| Crystal | Space group | Case | Method | Remark | Result |
|---|---|---|---|---|---|
| Ta | Im3̄m | random substitution of tantalum by zirconium, 12.0 defects per 100 lattice sites | DFT-PBEsol | - | shortest Zr–Zr distance 2.89 Å; closest Zr···Ta contact 2.78 Å; shortest Ta–Ta distance 2.69 Å |
| CuAl2 | I4/mcm | randomly placed Zr atoms on Al sites, 6.2 per 100 lattice sites, or 9% of the Al sites | DFT-PBEsol | many defects may have changed form on relaxing; not fully relaxed | shortest Zr–Zr distance 2.83 Å; closest Zr···Cu contact 2.58 Å; closest Zr···Al contact 2.74 Å; shortest Cu–Cu distance 2.37 Å; closest Cu···Al contact 2.36 Å; shortest Al–Al distance 2.52 Å |